Calculated properties

BaAlBi2 (Cmcm) by r²SCAN+rVV10 => ε1 at 633 nm 8.3, imaginary dielectric function ε2(633 nm) 17
HfZrCu6 (Pmm2) by r2SCAN meta-GGA => ε1 at 633 nm 1.9, imaginary dielectric function ε2(633 nm) 16
tetragonal Y₂Pd₄Ga₃Sn (No. 115) by r2SCAN meta-GGA => ε1 at 633 nm -7.4, imaginary dielectric function ε2(633 nm) 13
tetragonal LaAuGe₃ (No. 107) by r2SCAN meta-GGA => ε1 at 633 nm -8.0, imaginary dielectric function ε2(633 nm) 35
monoclinic Ca₅Pt₂Sn₅ (No. 12) by r2SCAN meta-GGA => ε1 at 633 nm 2.5, imaginary dielectric function ε2(633 nm) 10
ScTaC (Pmmn) by r2SCAN meta-GGA => ε1 at 633 nm -2.2, imaginary dielectric function ε2(633 nm) 16
rhombohedral La₂AuZn₁₆ (No. 160) by r2SCAN meta-GGA => ε1 at 633 nm -5.6, imaginary dielectric function ε2(633 nm) 31
hexagonal Ta₄InSnC₂ (No. 187) by r2SCAN meta-GGA => ε1 at 633 nm -0.45, imaginary dielectric function ε2(633 nm) 16
CaCu2Sn2 (C2/m) by r2SCAN meta-GGA => ε1 at 633 nm 4.6, imaginary dielectric function ε2(633 nm) 17
monoclinic SrAg₃Al₃ (No. 11) by r2SCAN meta-GGA => ε1 at 633 nm -9.1, imaginary dielectric function ε2(633 nm) 21
tetragonal Cu₂AuSnSe₄ (No. 121) by r2SCAN meta-GGA => ε1 at 633 nm 3.0, imaginary dielectric function ε2(633 nm) 5.0
Sc4Mg5Pd2 (P2/m) by r2SCAN meta-GGA => ε1 at 633 nm -6.9, imaginary dielectric function ε2(633 nm) 12